Simulation summary

CH3CCH on tetragonal MoSi2(112) with Si termination was studied in detailed balance with unit sticking on r²SCAN+rVV10//rev-vdW-DF2 (remark: the same calculation in rev-vdW-DF2 missed its lab check on binding energies), where its log10 of the desorption rate constant in s⁻¹ (200 °C) equals -6.0, its log10 of the desorption rate constant in s⁻¹ (300 °C) equals -1.8 and its log10 of the desorption rate constant in s⁻¹ (400 °C) equals 1.1. In(acac)3 adsorbed on hydroxylated wurtzite ZnO(0001), with 5.6 bridging OH per nm² (not dissociated, surface concentration 0.69E14 cm-2) was studied in r²SCAN+rVV10 (remark: not checked against measurements; partly dissociated, with a bond stretched by over 18%; the slab has an unscreened polarization field; a bond of the surface opens), where its adsorption energy (negative if bound) equals -2.22 eV. Within r²SCAN + Landauer transport, Ni at the [1-10]-tilt Σ11 (113) symmetric grain boundary in fcc Rh (substitutional solute on the Rh site, 2.78 atoms nm⁻²) (remark: this method missed its lab check on pure metals' clean boundaries; what a magnetic solute adds depends strongly on the functional; the functionals differ on the solute's moment; may not be converged) is found to have a specific resistance of one spin channel alone (spin up) of 0.541 fΩ m² and a specific resistance of one spin channel alone (spin down) of 0.436 fΩ m². gaseous InMe3(NH3) (name: amminetrimethylindium) was studied in binary-encounter-Bethe (BEB) theory on Hartree-Fock orbitals with an ωB97M-V threshold (remark: not checked against measurements), where its total electron-impact ionization cross section at 70 eV equals 17.0 Å², its total electron-impact ionization cross section at 100 eV equals 16.5 Å², its total electron-impact ionization cross section at 200 eV equals 13.2 Å², its total electron-impact ionization cross section at 500 eV equals 7.84 Å² and its total electron-impact ionization cross section at 1000 eV equals 4.79 Å².